At the PET-MAD-S 1.6 (machine-learned potential) level, Ti2Nb3Ru5 (P4/mmm) shows a formation energy of -0.50 eV/atom.
According to hybrid DFT (HSE06), chalcopyrite silver gallium sulfide (-1.6% biaxial strain in the (110) plane) has a strain normal to the (110) plane of 1.467 %.
According to PET-OMat-S (machine-learned potential), CoPtAl2 (P21) (+1.5% uniaxial strain along [100], other dimensions held) has an energy relative to the unstrained cell of 2.389 meV/atom and a uniaxial stress, positive in tension of 3.676 GPa.
At the PET-MAD-S 1.6 (machine-learned potential) level, Cu$_{2}$BiSbS$_{2}$F$_{4}$ (Amm2) shows a formation energy of -1.40 eV/atom.
At the MACE-MPA-0 (machine-learned potential) level, B$_{5}$P$_{2}$AsSb$_{2}$ (P1) (P1 order with 56% unlike pairs) shows a longitudinal speed of sound in a polycrystal of 6.650 km/s, a transverse speed of sound in a polycrystal of 3.450 km/s and an elastic Debye temperature of 469.6 K.
According to hybrid DFT (HSE06), Ag7In (Fm-3m) has a lowest optical phonon at the zone centre (negative if imaginary) of 65.46 cm⁻¹.
According to rVV10, CH$_{7}$N$_{7}$O$_{4}$ (Pc) (at 1 GPa) (remark: doubtful) has a hole mass (harmonic mean over directions) of 4.278 m_e.
According to r2SCAN+rVV10, Ge$_{2}$Mg$_{3}$ZnO$_{6}$ (P4mm) has a computed smallest direct gap of 2.401 eV.
At the DFT (r2SCAN) level, SnGeSe2 (C2/m) (-1% uniaxial strain along [0001]) shows a volume of 24.5 Å³/atom.
At the MS0 level, Sc$_{2}$Rh$_{4}$Au$_{2}$B (I4/mmm) shows a density of states within about 0.2 eV of the Fermi level of 0.500 states/eV per atom.
According to PBEsol+DMFT, Dy$_{2}$FeRu$_{3}$Si$_{4}$ (C222) has a largest lasting moment of a d shell in the paramagnet of 0.349 μB, a largest instantaneous moment of a d shell of 1.726 μB and a mass enhancement of the quasiparticles of 1.199.
According to EAM (force field), PdNi$_{2}$ (P$\bar{3}$m1) has a shear modulus (Hill average) of 53.40 GPa, a Young's modulus (Hill average) of 142.6 GPa, an elastic constant C11 of 233.2 GPa, an elastic constant C12 of 108.4 GPa, an elastic constant C13 of 92.16 GPa and an elastic constant C33 of 248.6 GPa.
At the DFT (PBEsol) level, Fe$_{6}$BSi$_{2}$ (P$\bar{6}$2m) shows a volume of 10.4 Å³/atom.
According to MACE-MPA-0 (machine-learned potential), In3CuO (P4/mbm) (remark: doubtful: it relaxed to a cell whose proportions differ from the given one's by over 8%) has an elastic constant C44 of 29.76 GPa and a Poisson's ratio (Hill average) of 0.301.
According to SevenNet-0 (machine-learned potential), Pt$_{2}$Ni$_{2}$CuRu$_{3}$ (I4mm) has a formation energy of 0.14 eV/atom.
At the DFT (LDA) level, Li$_{2}$MgCdSb$_{2}$ (P$\bar{4}$m2) shows a volume of 23.4 Å³/atom.